Simulation summary

formula, symmetry, case, theory, result
N, P6₃/mmc, pressure: 1.5 GPa, HSE06+D3, wavenumber of the lowest-lying optical phonon at the Brillouin zone centre (negative if imaginary) -55.43 cm^-1
SiGe, P6̄m2, -, RPA@r2SCAN, formation energy per atom 0.02 eV per atom
SnGe, F4̄3m, -, PET-MAD-S 1.6 (machine-learned potential), average κL at 300 K 22.64 W/m-K; direction-averaged lattice contribution to the thermal conductivity at 300 K with every element isotopically pure 24.31 W/m-K
GaZn₂LaGe, Imm2, -, v2-sregTM, N(E) within ~0.2 eV of EF 0.279 states/eV per atom